DFT results

Compound	System	Method	Remark	log10 of the relative uptake rate on W(110) versus Si3N4 at 150 °C	log10 of the relative uptake rate on W(110) versus Si3N4 at 250 °C	log10 of the relative uptake rate on W(110) versus Si3N4 at 350 °C
bare W(110) vs. amorphous Si3N4 (4.3 nm⁻² NH2, 4.3 nm⁻² NH)	initial uptake of tetrakis(dimethylamido)hafnium after the inhibitor thiophene (100 Pa; a layer with a one-molecule gap in each cell wherever it stays), precursor at 10 Pa	transition-state theory on optB88-vdW//r²SCAN+rVV10 (no better than guessing on published processes)	r2SCAN+rVV10 missed its lab check on sticking probabilities; first steps on ideal surfaces, not a film's selectivity; one patch of a glass that a learned potential made; the slab has a lower form; this approach missed its lab check on selectivity; uptake on W(110) is rough	-4.0	-3.6	-3.0